DFT results

initially unpassivated iridium (100) surface with sulfur adsorbed to an areal density of 3.4 atoms/nm², 1.18 nm² supercell
functional: r2SCAN+rVV10
remark: from a provisional projection
mean S-Ir ICOHP (added S bonded to 4 Ir): -2.72 eV
mean S-Ir bond order ICOBI (added S bonded to 4 Ir): 0.42